Task: estimate the derived from Berry phases for the Born charges (r2SCAN) result for Ta2MoO6 [P42/mnm].
Answer: largest principal Born charge of Ta 10.83 e